Computed values

We ran r²SCAN on Zn on Zr's site in monoclinic ZrO2 (P21/c) (net spin 1 μB at charge -1 and 0 μB at charge -2) (remark: one charge is never the lowest (negative U); this method missed its lab check) and found that its transition level above valence band (-1/-2) is 0.41 eV and its transition level below conduction band (-1/-2) is 3.74 eV.
We ran DD-r2SCAN on the Cr(Ti) defect in anatase (TiO2) (M_tot = 2 μ_B at q = 0, M_tot = 3 μ_B at q = -1) and found that its transition level above valence band (0/-1) is 1.85 eV and its transition level below conduction band (0/-1) is 2.12 eV.
When the Se(P) defect in GaAl3P4 (#215) (chemically ordered alloy) is calculated with HSE06 + a hydrogenic model with r2SCAN's band mass (remark: this method missed its lab check), the transition level above valence band (+1/0) is 2.16 eV and the transition level below conduction band (+1/0) is 0.15 eV.
We ran HISS on Sb on Ga's site in CuAu-I ordered InGaAs2 (P-4m2) (net spin 0 μB at charge +2 and 1 μB at charge +1) (remark: this method missed its lab check) and found that its transition level above valence band (+2/+1) is 0.71 eV and its transition level below conduction band (+2/+1) is 0.24 eV.
We ran HSE on the Zn(Sn) defect in rutile SnO2 (#136) (M_tot = 2 μ_B at q = 0, M_tot = 1 μ_B at q = -1) (remark: the same atoms are lower as another defect) and found that its transition level above valence band (0/-1) is 0.99 eV and its transition level below conduction band (0/-1) is 1.87 eV.
We ran DD-RSH-CAM on the Pt(Ge) defect in cristobalite-like GeSe2 (#122) (remark: spin-orbit coupling matters here, and is left out; less sure for a partly filled d or f shell; a lower state may be missing) and found that its transition level above valence band (+1/0) is 0.31 eV, its transition level below conduction band (+1/0) is 2.54 eV, its transition level above valence band (0/-1) is 1.13 eV and its transition level below conduction band (0/-1) is 1.72 eV.
We ran HSE on the Ta(Al) defect in luzonite-type Ga3AlAs4 (chemically ordered alloy) (remark: spin-orbit coupling matters here, and is left out; less sure for a partly filled d or f shell) and found that its transition level above valence band (+1/0) is 0.68 eV and its transition level below conduction band (+1/0) is 0.99 eV.
When the Os(Al) defect in AlN (M_tot = 2 μ_B at q = +3, M_tot = 1 μ_B at q = +2) is calculated with DD-r2SCAN, the transition level above valence band (+3/+2) is 0.97 eV and the transition level below conduction band (+3/+2) is 5.68 eV.
We ran DD-RSH-CAM on interstitial Ru in rhombohedral Bi2Te3 (R-3m) (remark: a lower state may be missing; spin-orbit coupling matters here, and is left out; less sure for a partly filled d or f shell; this method missed its lab check) and found that its transition level above valence band (+1/0) is 0.61 eV and its transition level below conduction band (+1/0) is 0.08 eV.
We ran HSE06 on r2SCAN geometries on interstitially incorporated Mo in amorphous Ga2O3 (most stable site in each amorphous cell, cell-averaged) (remark: not checked against measurements; a learned potential made the glass; charge or spin leaves the guest in some cells; an electronic state is unsure; this method may prefer other sites) and found that its transition level above valence band (+5/+4) is 2.06 eV.
When the V(O)-C(O) complex in β-Ga2O3 (#12) (on O bonded to 3 Ga at 1.91 Å on average and O bonded to 4 Ga at 2.01 Å on average, magnetization 0 μB per cell at charge +2 and 1 μB per cell at charge +1, not the lowest-energy form at charge +2) is calculated with HISS (remark: one charge is never the lowest (negative U); this method missed its lab check), the transition level above valence band (+2/+1) is 2.42 eV and the transition level below conduction band (+2/+1) is 2.98 eV.
We ran DD-RSH-CAM on the Li(Cd) defect in CdTe (remark: spin-orbit coupling matters here, and is left out; a charge may not be stable; this method missed its lab check) and found that its transition level above valence band (+1/-1) is 0.08 eV and its transition level below conduction band (+1/-1) is 1.88 eV.
When the H(i)-V(N) complex in β-Si3N4 (#176) (on N bonded to 3 Si at 1.74 Å on average, magnetization 0 μB per cell at charge -2 and 1 μB per cell at charge -3) is calculated with DD-r2SCAN, the transition level above valence band (-2/-3) is 6.23 eV and the transition level below conduction band (-2/-3) is 0.72 eV.
We ran r²SCAN on the Ti(Hf)-N(O) complex in HfZrO4 (#7) (ordered alloy, ground-state structure in each charge state) (remark: its two charges lie on unlike sites or axes; not checked against measurements) and found that its transition level above valence band (+1/-1) is 1.29 eV, its pressure coefficient of the transition level's height above the valence band (+1/-1) is -1 meV/GPa and its pressure coefficient of the transition level's depth below the conduction band (+1/-1) is 14 meV/GPa.
When F on O's site next to Sc on Hf's site in monoclinic HfO2 (P21/c) (in its lowest form at each charge) is calculated with HSE (remark: not checked against measurements), the transition level above valence band (+1/0) is 0.24 eV, the pressure coefficient of the transition level's height above the valence band (+1/0) is -4 meV/GPa and the pressure coefficient of the transition level's depth below the conduction band (+1/0) is 4 meV/GPa.
When vanadium on the Ti site in cubic SrTiO3 (#221) is calculated with DD-RSH-CAM (remark: less sure for a partly filled d or f shell; this method missed its lab check), the transition level above valence band (+1/0) is 1.74 eV and the transition level below conduction band (+1/0) is 2.53 eV.